GaAs (F4̄3m, No. 216), under uniaxial compression along [110], all other stress components relaxed
functional: DFT (r2SCAN)
remark: past the first instability in r2SCAN
lowest normal-mode frequency of a small supercell at 16% compression strain (center-of-mass translations omitted, negative for an unstable mode): 0.80 THz

amorphous ternary oxide containing indium and gallium in a mole ratio of 3 to 1, Ga atom (bonded to 5 O; 3.28 Å from the defect) at interstitial H (charge -1; as a hydroxyl; nearest metals In at 2.7 Å, In at 2.7 Å, In at 2.7 Å, Ga at 2.8 Å and In at 3.2 Å)
functional: LAK on r²SCAN geometries
remark: such values missed their lab check; a learned potential made the glass; metals trap two of the electrons, and in HSE06 such forms are almost never as stable as charge +1; includes a lasting rearrangement of the glass
⁷¹Ga quadrupole coupling C_Q (eQV_zz/h): -19.7 MHz